TaTi₃Ge₂Si₆ in C2 / PBE / energy of formation: -0.48 eV per atom
ScAlO3 in C2/m / PBE (remark: doubtful: it includes the strain energy of another functional's geometry) / energy of formation: -3.23 eV per atom
Ag₄AlIn₃Te₈ in C2 / r2SCAN / energy of formation: -0.39 eV per atom
Pb3Sn2Se5 in C2/m / PET-OMat-S (machine-learned potential) / energy of formation: -0.51 eV per atom
WGe2 in I4/mmm / PET-OMAD-S (machine-learned potential) / energy of formation: -0.03 eV per atom
cubic sodium selenoantimonate / PBE / energy of formation: -0.73 eV per atom
Nb₃As₃I₂Br in Cm / LDA (remark: doubtful: it includes the strain energy of another functional's geometry) / energy of formation: -0.41 eV per atom
Pt₃SSe₂Te₃ in P3m1 / LDA (remark: doubtful: it includes the strain energy of another functional's geometry) / energy of formation: -0.40 eV per atom